Formula; Symmetry; Case; Functional; Result
(0001) Li₂PaCl₆ surface; P-31c, #163; slab: large; the study of adsorption in HSE06 (starting from r2SCAN+rVV10's structures); ΔE_ads(CO) at the HSE06 level -0.09 eV
CuFeS2; I-42d; (100) surface, slab: large; the study of adsorption in HSE06 (starting from r2SCAN's structures); ΔE_ads(CO) at the HSE06 level -0.47 eV
(001) K₈Sc₉Zr₁₈O₁₈N₁₈ surface; Cm, #8; -; the study of adsorption in HSE06 (starting from r2SCAN's structures); ΔE_ads(CO) at the HSE06 level -0.17 eV
monoclinic NiP2; C2/c; (100) surface, slab: large; the study of adsorption in HSE06 (starting from r2SCAN+rVV10's structures); ΔE_ads(CO) at the HSE06 level -0.33 eV
(100) Co₂Cr₃O₁₂ surface; Pbcn, #60; -; the study of adsorption in HSE06 (starting from r2SCAN's structures); "ΔE_ads(CO) at the HSE06 level -1.12 eV; ΔE_ads(H₂O) at the HSE06 level -1.28 eV; HSE06 adsorption energy difference (CO minus H₂O) 0.16 eV"
(100) SnO₂ surface; Pbcn, #60; -; the study of adsorption in HSE06 (starting from r2SCAN+rVV10's structures); ΔE_ads(CO) at the HSE06 level -0.45 eV
(001) Ag₄CuAl₂F₁₂ surface; P-1, #2; slab: large; the study of adsorption in HSE06 (starting from r2SCAN+rVV10's structures); ΔE_ads(CO) at the HSE06 level -0.57 eV
Cu2Ga2GeSiS8; C2; (100) surface, slab: large; the study of adsorption in HSE06 (starting from r2SCAN's structures); ΔE_ads(CO) at the HSE06 level -0.45 eV
(100) BaSc₂Te₄ surface; Pnma, #62; -; the study of adsorption in HSE06 (starting from r2SCAN's structures); ΔE_ads(CO) at the HSE06 level -0.54 eV
(010) AgAlGeS₄ surface; Pc, #7; -; the study of adsorption in HSE06 (starting from r2SCAN's structures); ΔE_ads(CO) at the HSE06 level -0.48 eV
(10-14) BaThAs₂ surface; R-3m, #166; slab: large; the study of adsorption in HSE06 (starting from r2SCAN's structures); ΔE_ads(CO) at the HSE06 level -0.46 eV